Calculated properties

r2SCAN+rVV10//rev-vdW-DF2 run on dissociation of adsorbed SiH₃N(CH₃)₂ into SiH₂N(CH₃)₂* and H* on Si-terminated TaSi₂(10-12) bearing 3.9 N(CH₃)₂ per nm², 1.53 nm² of surface per periodic cell (remark: the same calculation in rev-vdW-DF2 missed its lab check on clean surfaces' barriers; an adsorbed state may be short-lived; it may split as it lands; the layer rearranges into a higher form than its reference, and a lower one may exist; no saddle, as the path falls straight to the products; the top lies below the separated reactants or products) finished: activation energy along the proposed path, from the adsorbed reactant = -0.16 eV